1. InGaZnO4 (P2/m), N on O's site next to N on O's site, Ga and Zn ordered in rows, charge +1, spin 1/2, on the O site with 2 Ga and 2 Zn at a mean 1.99 Å and the O site with 2 Ga and 2 Zn at a mean 1.99 Å, about C2h symmetry, nucleus: Zn with 4 O at 1.97 to 2.25 Å and 1 N at 2.29 Å, 2.29 Å from the atom with the most spin, mean of 4 alike: DFT-HSE06 (remark: the isotropic part lacks core polarization) a<sub>iso</sub>(⁶⁷Zn) 18.4 MHz, axial component (A∥ − A<sub>iso</sub>)/2 of the ⁶⁷Zn hyperfine tensor 2.37 MHz